DFT results

[r2SCAN on r2SCAN+rVV10 geometries] fluorinated monoclinic HfO2(-111) surface (18.3 F/nm²), surface Hf atom (bonded to 4 F and O, and to 2 O of the adsorbate; 0.3 Å above the adsorbate-free surface's top heavy atom) beside intact adsorbed Si(OEt)4, at a coverage of 0.76/nm² (remark: the surface is metastable, as it has a lower form; a bond of the surface opens): Q_Bader of Hf (ground state) = 2.76 e, atoms-in-molecules (AIM) charge on Hf with the core vacancy present and its charge counted = 2.97 e